DFT results

ZrGeSi4N8 [P1]; vdW-DF-cx (remark: doubtful: it includes the strain energy of another functional's geometry); enthalpy of formation: -1.06 eV atom⁻¹
Zr2NbC2N [P-3m1]; PET-OMAD-S (machine-learned potential); enthalpy of formation: -1.24 eV atom⁻¹